Computed values

Calculations on Pmn21 Cu2MgSiS4(010) on R-3m NaInSe2(01-12) with r2SCAN+rVV10 yield an ideal work of separation (W_sep) of 0.235 J m⁻², a shortest nearest-neighbour distance across the interface of 2.48 Å and an interface dipole potential step ΔV of 0.454 eV.

With r2SCAN+rVV10, we obtain for TiSi2 (021) [Cmcm] on YAlO3 (100), fit 2 (remark: this method failed a lab check: work of separation) an ideal work of separation (W_sep) of 1.32 J m⁻².